First-principles data

ErCu4Zn in F-43m | DFT-r2SCAN (remark: doubtful: the run may have ended in a false, metastable or unconverged electronic or spin state) | ΔE$_{f}$: -0.17 eV atom⁻¹
Y$_{2}$ZrScSn$_{4}$ in Cm, No. 8 | DFT-PBEsol | speed of sound (longitudinal, polycrystalline): 4.487 km s⁻¹ | speed of sound (shear waves, polycrystal): 2.448 km s⁻¹ | elastic Debye temperature θ$_{D}$: 279.6 K
Ga$_{2}$GeTe in I-42d, No. 122, +3% biaxial strain in the (001) plane | DFT-PBEsol | theoretical VBM–CBM gap: 0.00 eV
TaNbCo$_{6}$Al$_{4}$ in I4/mmm, No. 139 | optB88-vdW | volume per atom: 12.4 Å³ per atom
SrMg$_{2}$Si$_{2}$ in I4/mmm, No. 139, on the lattice of BaMg2Si2 | DFT-r2SCAN | room-temperature resistivity: 59.5 μΩ·cm
chalcopyrite ZnSnSb$_{2}$, -3% uniaxial strain along [110] | DFT-PBEsol (remark: without LO-TO splitting) | top zone-centre optical mode: 208 cm-1
CsKRb2Te2 in P-3m1 | vdW-DF | theoretical min. direct gap: 1.490 eV
CaZrBi$_{2}$ in R-3m, No. 166, +2.4% uniaxial strain along [1-100] | DFT-r2SCAN | lowest zone-center optical phonon frequency (negative if imaginary): 85.89 cm-1
Cd$_{2}$HfO$_{4}$ in C2/m, No. 12 | DFT-r2SCAN | theoretical min. direct gap: 2.337 eV
Ga$_{3}$AlP$_{2}$As$_{2}$ in Pmm2, No. 25, at 0.5 GPa | DFT-PBEsol (remark: doubtful) | orientationally averaged electronic relative permittivity ε$_{r}$,∞: 11.07 | n$_{avg}$ (long-wavelength limit, mean over directions): 3.327
Zr$_{6}$CSb in R-3, No. 148 | DFT-PBEsol | K$_{0}$: 111 GPa
La2CuAl in Pmm2 | PET-OMat-S (machine-learned potential) | lowest zone-center optical phonon frequency (negative if imaginary): 58.20 cm-1
BaNiPF in P4/nmm | DFT-HSE06 | theoretical VBM–CBM gap: 0.00 eV
BeZnSe2 in Pna21, at 1.5 GPa | DFT-r2SCAN | maximum first-shell bond length around beryllium: 2.237 Å | volumetric strain: -1.983 %
LiScNiSi in F-43m, No. 216 | PET-OMat-S (machine-learned potential) | modulus of rigidity (Hill average): 75.87 GPa | VRH Young's modulus: 186.6 GPa | elastic stiffness c11: 198.3 GPa | elastic stiffness c12: 73.54 GPa | elastic stiffness c44: 86.48 GPa | Hill-averaged Poisson ratio: 0.230
B2 TiRh | DFT-r2SCAN (remark: without LO-TO splitting) | top zone-centre optical mode: 188 cm-1
Sc$_{3}$SiTe$_{2}$ in C2/m, No. 12 | DFT-r2SCAN | D(E) averaged from about 0.4 eV below to about 0.4 eV above E$_{F}$: 0.405 states/eV per atom | highest Gamma-point phonon wavenumber of the calculated cell: 348.9 cm-1
YScN$_{2}$ in P3m1, No. 156 | PET-OMat-S (machine-learned potential) | volume per atom: 13.1 Å³ per atom
SrGeF$_{6}$ in Fm-3m, No. 225, -1.2% biaxial strain in the (111) plane | DFT-r2SCAN | static dielectric constant ε$_{0}$: 4.2
Ni$_{2}$Cu$_{3}$ in P-3m1, No. 164 | MACE-MPA-0 (machine-learned potential) | lowest zone-center optical phonon frequency (negative if imaginary): 63.75 cm-1
Li3MoO3F3 in R3, at 3 GPa | DFT-r2SCAN | volumetric strain: -3.990 %
FeAuNi in I4mm, No. 107 | DFT-HSE06 | ΔE$_{f}$: -0.05 eV atom⁻¹
NaLiAl2Te4 in I-4 | mBEEF | hole conductivity effective mass (directional harmonic mean): 0.592 mₑ
In$_{2}$GaN$_{3}$ in P3m1, No. 156 | MACE-MPA-0 (machine-learned potential) | volume per atom: 14.7 Å³ per atom